DFT results

HSE predicts that Cs2Ca2AsSb (P4mm) has a mean electron mass of 0.23 electron masses.
MS-PBEl predicts that Cs2LiYI6 (Fm-3m) (-1% uniaxial strain along [110]) (remark: doubtful) has a mean electron mass of 1.24 electron masses.
GGA-PBEsol predicts that Si3Ge7 (I-4m2) (remark: doubtful: the gap is so narrow that the bands may be inverted) has a mean electron mass of 0.27 electron masses.
vdW-DF3-opt2 gives double perovskite Sr2AlTaO6 (Fm-3m) (+0.5% biaxial strain in the (110) plane) a mean electron mass of 0.84 electron masses.
r2SCAN+D3(BJ) gives C2HI5 (Pnma) (at 1.5 GPa) a mean electron mass of 0.56 electron masses.
LDA gives Sr3Al2O6 (I4/mmm) (+1.2% biaxial strain in the (100) plane) a mean electron mass of 0.53 electron masses.
r²SCAN predicts that Pb2Ge3Se5 (R-3m) (remark: doubtful: the gap is so narrow that the bands may be inverted) has a mean electron mass of 0.10 electron masses.
GGA-PBEsol gives Cs3Na2Cl3IBr (I-4m2) a mean electron mass of 0.41 electron masses.
optB86b-vdW gives C9H5F3MoO3 (P1) (at 4 GPa) (remark: doubtful) a mean electron mass of 7.49 electron masses.
optB88-vdW gives CdZnSnO4 (Pmma) (-2% uniaxial strain along [001]) a mean electron mass of 0.16 electron masses.
TPSS gives Sr2SiS4 (Ama2) (remark: doubtful) a mean electron mass of 1.18 electron masses.
r²SCAN predicts that ZnS (P63mc) (at 7.5 GPa) has a mean electron mass of 0.21 electron masses. Experiment gives ZnS (phase not stated) at ambient pressure an electron mass of 0.28 m_e (at Γ).
TASK gives Mg6SeS2Te3 (P31m) a mean electron mass of 0.30 electron masses.
r²SCAN gives NaLiZnO2 (P3m1) a mean electron mass of 0.32 electron masses.
GGA-PBEsol gives InGa3Al2N6 (R3) (-3% biaxial strain in the (11-20) plane) a mean electron mass of 0.21 electron masses.
GGA-PBEsol gives ScIn2AlN4 (P4/mmm) a mean electron mass of 0.15 electron masses.